Calculations on an Ar interstitial in ordered In0.25Al0.75As (space group P-43m) (atomically ordered alloy) with r²SCAN yield a QTAIM charge of the Ar atom with the defect in the +2 charge state of -0.11 e and a QTAIM charge of the Ar atom with the defect in the 0 charge state of -0.21 e.